First-principles data

formula, symmetry, theory, result
ScAuSi, P21/m, r2SCAN, average Bader charge of Sc 1.58 e; average Bader charge of Au -1.15 e; average Bader charge of Si -0.43 e
Nb(O2)F5, Imm2, r2SCAN+rVV10 shifted to the HSE06 gap, index of refraction for a-polarized light (589 nm) 1.55; refractive index n_b at 589 nm 1.55; refractive index along the c axis at 589 nm 1.54